Rb4Au2ICl (P2/m, no. 10) by r2SCAN+rVV10 => energy separation ΔE to the next valence band 0.29 eV
silver platinum sulfide AgPt2S4 (P2/m, no. 10) by r²SCAN => energy separation ΔE to the next valence band 0.54 eV
BS2 (P21/c, no. 14) by r2SCAN+rVV10 => energy separation ΔE to the next valence band 0.04 eV
Ag2SnSe3 (Fdd2) by r2SCAN+rVV10 => energy separation ΔE to the next valence band 0.00 eV
KH2PO4 (Cc, no. 9) by r²SCAN => energy separation ΔE to the next valence band 0.00 eV
CsLuP2O7 (P21/c, no. 14) by r²SCAN => energy separation ΔE to the next valence band 0.00 eV
SrCu2GeSe4 (Pmn21, no. 31) by r2SCAN+rVV10 => energy separation ΔE to the next valence band 0.17 eV
rubidium potassium zirconium fluoride RbKZrF6 (P-31c, no. 163) by r²SCAN => energy separation ΔE to the next valence band 0.00 eV